[GGA-PBE] ZnTiCSe (space group R3m): lowest zone-centre optic mode frequency (negative when imaginary) = 81.44 1/cm